DFT results

r2SCAN+rVV10 run on RbNaI2 [R-3m] finished: V/N = 40.1 Å^3/atom